With Boltzmann equation in PET-OMAD, on a structure that the potential relaxed and DFT didn't, we obtain for As2CsKPd (#63) (temperature: 300) a mean lattice thermal conductivity at 300 K by the Boltzmann equation in a learned potential of 0.60 W/(m K), a lattice thermal conductivity in its best direction at 300 K by the Boltzmann equation in a learned potential of 0.90 W/(m K), a lattice thermal conductivity in its worst direction at 300 K by the Boltzmann equation in a learned potential of 0.43 W/(m K), a ratio of the best direction's lattice thermal conductivity to the worst's at 300 K by the Boltzmann equation in a learned potential of 2.12, a mean lattice thermal conductivity with one isotope of each element at 300 K by the Boltzmann equation in a learned potential of 0.60 W/(m K) and a mean width of the phonons, as a share of their frequency, at 300 K by the Boltzmann equation in a learned potential of 5.6 %.

With Boltzmann equation in PET-MAD, on a structure that the potential relaxed and DFT didn't, we obtain for AlWO4 (C2/m) (temperature: 300) a mean lattice thermal conductivity at 300 K by the Boltzmann equation in a learned potential of 30.32 W/(m K), a lattice thermal conductivity in its best direction at 300 K by the Boltzmann equation in a learned potential of 40.69 W/(m K), a lattice thermal conductivity in its worst direction at 300 K by the Boltzmann equation in a learned potential of 18.34 W/(m K), a ratio of the best direction's lattice thermal conductivity to the worst's at 300 K by the Boltzmann equation in a learned potential of 2.22, a mean lattice thermal conductivity with one isotope of each element at 300 K by the Boltzmann equation in a learned potential of 30.62 W/(m K) and a mean width of the phonons, as a share of their frequency, at 300 K by the Boltzmann equation in a learned potential of 0.9 %.

Calculations on Ba2S3Zn (#62) (temperature: 300) with Boltzmann equation in PET-MAD, on a structure that the potential relaxed and DFT didn't yield a mean lattice thermal conductivity at 300 K by the Boltzmann equation in a learned potential of 1.68 W/(m K), a lattice thermal conductivity in its best direction at 300 K by the Boltzmann equation in a learned potential of 2.15 W/(m K), a lattice thermal conductivity in its worst direction at 300 K by the Boltzmann equation in a learned potential of 1.37 W/(m K), a ratio of the best direction's lattice thermal conductivity to the worst's at 300 K by the Boltzmann equation in a learned potential of 1.57, a mean lattice thermal conductivity with one isotope of each element at 300 K by the Boltzmann equation in a learned potential of 1.69 W/(m K) and a mean width of the phonons, as a share of their frequency, at 300 K by the Boltzmann equation in a learned potential of 2.6 %.

With Boltzmann equation in PET-MAD, on a structure that the potential relaxed and DFT didn't, we obtain for KO4Tc (#88) (temperature: 300) a mean lattice thermal conductivity at 300 K by the Boltzmann equation in a learned potential of 0.98 W/(m K), a lattice thermal conductivity in its best direction at 300 K by the Boltzmann equation in a learned potential of 1.03 W/(m K), a lattice thermal conductivity in its worst direction at 300 K by the Boltzmann equation in a learned potential of 0.87 W/(m K), a ratio of the best direction's lattice thermal conductivity to the worst's at 300 K by the Boltzmann equation in a learned potential of 1.19, a mean lattice thermal conductivity with one isotope of each element at 300 K by the Boltzmann equation in a learned potential of 0.98 W/(m K) and a mean width of the phonons, as a share of their frequency, at 300 K by the Boltzmann equation in a learned potential of 6.3 %.